Simulation summary

Q: What does r²SCAN with HSE06 band edges give for Mn on Zn's site in Cu2ZnSiTe3S (space group Cm) (in the growth that favours it most)?
A: The E_form (E_F at midgap) is 0.15 eV.

Q: What does r²SCAN+rVV10 shifted to the HSE06 gap give for Sr2CeInS5 (space group Cmc21)?
A: The a-axis refractive index at 589 nm is 2.25, the RI at 589 nm (along b) is 2.24 and the index of refraction along c at a wavelength of 589 nm is 2.26.

Task: estimate the r²SCAN+SOC result for CrSnSe3 (space group R-3, no. 148).
Answer: m_orb(Cr) for M ∥ c -0.010 Bohr magnetons and μ_orb of Cr (spins ∥ a) 0.002 Bohr magnetons

Q: What does r²SCAN+rVV10 with HSE06 band edges give for Ga on Ge's site in Ge8Te7Se (space group R3m) (site 9b at 0.16 0.84 0.83)?
A: The (0/−) CTL above the VBM is 0.00 eV and the (0/−) CTL below the CBM is 0.62 eV.